First-principles data

revPBE run on KBiRu2O6 in P4/mmm finished: near-Fermi-level density of states (DOS, window half-width ≈ 0.2 eV) = 0.496 states/eV per atom